Computed values

cubic perovskite SrCoO3 (space group Pm-3m), -0.5% biaxial strain in the (001) plane; PBEsol; theoretical density 6.004 g/cc; mean distance to the closest neighbouring atom 2.041 Å; d<sub>min</sub>(Sr–first shell) 2.660 Å; d<sub>max</sub> from Sr to its first coordination shell 2.674 Å; perpendicular strain ε<sub>⊥</sub> along the (001) normal 0.540 %; vs experiment: unstrained SrCoO3 (perovskite, Pm-3m): density 5.605 g/cm³ (from unit-cell volume)
O6 Pb2 Ti1 Zr1 (space group No. 123); MACE-MPA-0 (machine-learned potential); second-order elastic constant C<sub>44</sub> 70.61 GPa
Hf1 N1 Ti1 (space group No. 65); PBEsol; d<sub>max</sub> from Hf to its first coordination shell 2.207 Å
Fe1 Ni1 O2 (space group No. 123); PBEsol; mean atomic volume 9 Å3/atom
Mo1 Re1 Se4 (space group No. 187); PBE+D3(BJ); formation energy from the elements -0.4 eV atom⁻¹
C5 Ge1 Sn6 (space group No. 25); PET-OMAD-S (machine-learned potential); θ<sub>D</sub>^el 397.1 K
Pt3 Zn5 (space group No. 25), biaxially strained by -0.75% in the (001) plane; MACE-MPA-0 (machine-learned potential); mean atomic volume 15 Å3/atom
Au1 Cl2 Na1 (space group No. 38), under an applied pressure of 1 GPa; PBEsol (remark: doubtful); lattice parameter a 3.876 Å; c 11.90 Å; d<sub>max</sub> from Na to its first coordination shell 3.060 Å